* SrMgSb (I4/mmm): PET-MAD-S 1.6 (machine-learned potential) G_Hill 25.96 GPa, polycrystalline Young's modulus (Hill) 63.31 GPa, elastic stiffness c11 65.76 GPa, elastic stiffness c12 34.78 GPa, elastic stiffness c13 14.74 GPa, elastic stiffness c33 78.84 GPa
* Zn3Se2Te (P31m): PET-OMAD-S (machine-learned potential) G_Hill 25.56 GPa, polycrystalline Young's modulus (Hill) 66.62 GPa, elastic stiffness c11 92.45 GPa, elastic stiffness c12 42.82 GPa, elastic stiffness c13 31.46 GPa, elastic stiffness c33 111.1 GPa
* Ruddlesden–Popper K3Cd2F7 (I4/mmm): PET-MAD-S 1.6 (machine-learned potential) G_Hill 21.38 GPa, polycrystalline Young's modulus (Hill) 56.43 GPa, elastic stiffness c11 109.1 GPa, elastic stiffness c12 23.14 GPa, elastic stiffness c13 27.37 GPa, elastic stiffness c33 96.13 GPa
* Ni5CuAl4 (P4/mmm): MACE-MPA-0 (machine-learned potential) G_Hill 62.06 GPa, polycrystalline Young's modulus (Hill) 165.5 GPa, elastic stiffness c11 192.8 GPa, elastic stiffness c12 155.8 GPa, elastic stiffness c13 146.6 GPa, elastic stiffness c33 209.3 GPa
* Pd2AlGe (P21/c): PET-MAD-S 1.6 (machine-learned potential) G_Hill 44.78 GPa, polycrystalline Young's modulus (Hill) 119.5 GPa, Poisson's ratio from the Hill-averaged bulk and shear moduli 0.335, aggregate compressional wave velocity VP 4.676 km/s, speed of sound (shear waves, polycrystal) 2.332 km/s, θD from elastic constants 310.7 K
* Cd2TeCl2 (P-3m1): r2SCAN+D3(BJ) G_Hill 16.15 GPa, polycrystalline Young's modulus (Hill) 41.44 GPa, elastic stiffness c11 71.87 GPa, elastic stiffness c12 28.86 GPa, elastic stiffness c13 19.65 GPa
* Cs4InCuAs2 (C2/m): PET-OMAD-S (machine-learned potential) G_Hill 7.31 GPa, polycrystalline Young's modulus (Hill) 19.11 GPa, Poisson's ratio from the Hill-averaged bulk and shear moduli 0.307, aggregate compressional wave velocity VP 2.260 km/s, speed of sound (shear waves, polycrystal) 1.192 km/s, θD from elastic constants 121.7 K
* Pt5Ni7 (C222): MEAM (force field) G_Hill 75.92 GPa, polycrystalline Young's modulus (Hill) 204.8 GPa, structural energy difference relative to the P2 form 16.35 meV atom⁻¹, Poisson's ratio from the Hill-averaged bulk and shear moduli 0.349, aggregate compressional wave velocity VP 4.677 km/s, speed of sound (shear waves, polycrystal) 2.252 km/s
* ZrCrNb2C4 (C2/m): MACE-MPA-0 (machine-learned potential) G_Hill 150.8 GPa, polycrystalline Young's modulus (Hill) 380.1 GPa, Poisson's ratio from the Hill-averaged bulk and shear moduli 0.261, aggregate compressional wave velocity VP 8.154 km/s, speed of sound (shear waves, polycrystal) 4.639 km/s, θD from elastic constants 686.8 K
* Co3Mn2Pd2Ni (P-4m2): MACE-MPA-0 (machine-learned potential) G_Hill 69.42 GPa, polycrystalline Young's modulus (Hill) 179.5 GPa, elastic stiffness c11 213.6 GPa, elastic stiffness c12 137.4 GPa, elastic stiffness c13 107.1 GPa, elastic stiffness c33 181.5 GPa
* Ge5S2SeTe2 (R-3m): PET-MAD-S 1.6 (machine-learned potential) G_Hill 35.42 GPa, polycrystalline Young's modulus (Hill) 88.10 GPa, elastic stiffness c11 101.8 GPa, elastic stiffness c12 33.88 GPa, elastic stiffness c13 39.70 GPa, elastic stiffness c33 85.96 GPa
* WNi2 (C2/m): PET-OMat-S (machine-learned potential) G_Hill 92.63 GPa, polycrystalline Young's modulus (Hill) 246.2 GPa, Poisson's ratio from the Hill-averaged bulk and shear moduli 0.329, aggregate compressional wave velocity VP 5.213 km/s, speed of sound (shear waves, polycrystal) 2.633 km/s, θD from elastic constants 378.9 K
* ordered Hf0.5Ti0.5N (Pmmn): PET-OMat-S (machine-learned potential) G_Hill 142.6 GPa, polycrystalline Young's modulus (Hill) 359.6 GPa, Poisson's ratio from the Hill-averaged bulk and shear moduli 0.261, aggregate compressional wave velocity VP 6.701 km/s, speed of sound (shear waves, polycrystal) 3.812 km/s, θD from elastic constants 571.4 K
* Fe3PtPdNi7 (Pmmm): SevenNet-l3i5 (machine-learned potential) G_Hill 81.50 GPa, polycrystalline Young's modulus (Hill) 216.6 GPa, Poisson's ratio from the Hill-averaged bulk and shear moduli 0.329, aggregate compressional wave velocity VP 5.582 km/s, speed of sound (shear waves, polycrystal) 2.821 km/s, θD from elastic constants 412.6 K
* Cs2Sr2AsSb (P4mm): SevenNet-0 (machine-learned potential) (remark: doubtful: it relaxed to a cell whose proportions differ from the given one's by over 8%) G_Hill 8.55 GPa, polycrystalline Young's modulus (Hill) 21.73 GPa, elastic stiffness c11 27.64 GPa, elastic stiffness c12 13.93 GPa, elastic stiffness c13 9.77 GPa, elastic stiffness c33 22.04 GPa
* HgSbP (R3m): DFT (PBEsol) G_Hill 8.07 GPa, polycrystalline Young's modulus (Hill) 21.98 GPa, elastic stiffness c11 59.16 GPa, elastic stiffness c12 30.96 GPa, elastic stiffness c13 18.67 GPa, elastic stiffness c33 22.52 GPa
* ReMn2Ga (Fm-3m): MACE-MPA-0 (machine-learned potential) G_Hill 65.04 GPa, polycrystalline Young's modulus (Hill) 177.1 GPa, elastic stiffness c11 236.8 GPa, elastic stiffness c12 201.9 GPa, elastic stiffness c44 143.7 GPa, Poisson's ratio from the Hill-averaged bulk and shear moduli 0.362
* KSrSb (P63/mmc): DFT-LDA G_Hill 19.89 GPa, polycrystalline Young's modulus (Hill) 49.09 GPa, elastic stiffness c11 59.25 GPa, elastic stiffness c12 26.56 GPa, elastic stiffness c13 13.24 GPa
* In2GaBP4 (I-42m): r2SCAN meta-GGA G_Hill 52.02 GPa, polycrystalline Young's modulus (Hill) 130.4 GPa, elastic stiffness c11 132.4 GPa, elastic stiffness c12 61.29 GPa, elastic stiffness c13 64.45 GPa
* Ti2CrCoPt2Al2 (F222): PET-OMat-S (machine-learned potential) G_Hill 68.33 GPa, polycrystalline Young's modulus (Hill) 180.5 GPa, highest Gamma-point phonon wavenumber of the calculated cell 349.9 cm^-1, energy relative to the P-4m2 ordering 45.23 meV atom⁻¹, Poisson's ratio from the Hill-averaged bulk and shear moduli 0.321, aggregate compressional wave velocity VP 5.206 km/s
* ZnTe (P6422): SevenNet-l3i5 (machine-learned potential) G_Hill 19.59 GPa, polycrystalline Young's modulus (Hill) 51.91 GPa, elastic stiffness c11 73.37 GPa, elastic stiffness c12 32.25 GPa, elastic stiffness c13 39.24 GPa, elastic stiffness c33 76.57 GPa [experiment: ZnTe (F-43m): shear modulus 23.5 GPa; ZnTe (zincblende, F-43m): Young's modulus 64 GPa (isotropic polycrystal average)]
* Ni5Ag3 (Cmmm): SevenNet-0 (machine-learned potential) G_Hill 37.20 GPa, polycrystalline Young's modulus (Hill) 103.2 GPa, Poisson's ratio from the Hill-averaged bulk and shear moduli 0.387, aggregate compressional wave velocity VP 4.592 km/s, speed of sound (shear waves, polycrystal) 1.971 km/s, θD from elastic constants 279.4 K
* ordered In0.6Ga0.4Sb (I-4m2): SevenNet-l3i5 (machine-learned potential) G_Hill 14.27 GPa, polycrystalline Young's modulus (Hill) 37.49 GPa, elastic stiffness c11 56.16 GPa, elastic stiffness c12 19.48 GPa, elastic stiffness c13 25.78 GPa, elastic stiffness c33 46.95 GPa
* Zr2MoC2 (P4/mbm): PET-OMAD-S (machine-learned potential) G_Hill 138.5 GPa, polycrystalline Young's modulus (Hill) 344.7 GPa, elastic stiffness c11 424.6 GPa, elastic stiffness c12 125.7 GPa, elastic stiffness c13 131.1 GPa, elastic stiffness c33 394.6 GPa
* In5GaAlAs7 (R3m): PET-MAD-S 1.6 (machine-learned potential) G_Hill 29.01 GPa, polycrystalline Young's modulus (Hill) 76.18 GPa, elastic stiffness c11 101.7 GPa, elastic stiffness c12 50.14 GPa, elastic stiffness c13 50.71 GPa, elastic stiffness c33 105.1 GPa
* Ba2OHI (P-1), ordered, space group P-1, 57% unlike pairs: MACE-MPA-0 (machine-learned potential) G_Hill 10.91 GPa, polycrystalline Young's modulus (Hill) 27.71 GPa, highest Gamma-point phonon wavenumber of the calculated cell 831.3 cm^-1, energy relative to the C2/m ordering 18.11 meV atom⁻¹, Poisson's ratio from the Hill-averaged bulk and shear moduli 0.270, aggregate compressional wave velocity VP 2.755 km/s
* ordered BCl1.5I1.5 (P-6): PET-OMAD-S+D3(BJ) (machine-learned potential) G_Hill 3.57 GPa, polycrystalline Young's modulus (Hill) 9.21 GPa, elastic stiffness c11 17.60 GPa, elastic stiffness c12 -0.54 GPa, elastic stiffness c13 5.38 GPa, elastic stiffness c33 10.45 GPa
* MgIn2SnAs4 (P1): PET-MAD-S 1.6 (machine-learned potential) G_Hill 22.94 GPa, polycrystalline Young's modulus (Hill) 60.05 GPa, highest Gamma-point phonon wavenumber of the calculated cell 305.1 cm^-1, energy relative to the I-42m ordering 3.264 meV atom⁻¹, Poisson's ratio from the Hill-averaged bulk and shear moduli 0.309, aggregate compressional wave velocity VP 4.088 km/s
* Sc4AgNi2Li (R-3m): PET-OMat-S (machine-learned potential) G_Hill 26.91 GPa, polycrystalline Young's modulus (Hill) 72.39 GPa, elastic stiffness c11 117.0 GPa, elastic stiffness c12 59.90 GPa, elastic stiffness c13 57.76 GPa, elastic stiffness c33 114.8 GPa
* O (Cmme): rVV10 G_Hill 5.75 GPa, polycrystalline Young's modulus (Hill) 15.41 GPa, structural energy difference relative to the C2/m form -86.72 meV atom⁻¹, Poisson's ratio from the Hill-averaged bulk and shear moduli 0.339
* Sn2C13Si (P3m1): PET-OMat-S (machine-learned potential) G_Hill 81.84 GPa, polycrystalline Young's modulus (Hill) 202.3 GPa, elastic stiffness c11 462.7 GPa, elastic stiffness c12 111.3 GPa, elastic stiffness c13 25.48 GPa, elastic stiffness c33 133.5 GPa
* RuAs4 (C2221): SevenNet-l3i5 (machine-learned potential) G_Hill 33.82 GPa, polycrystalline Young's modulus (Hill) 92.49 GPa, Poisson's ratio from the Hill-averaged bulk and shear moduli 0.368, aggregate compressional wave velocity VP 4.849 km/s, speed of sound (shear waves, polycrystal) 2.219 km/s, θD from elastic constants 277.2 K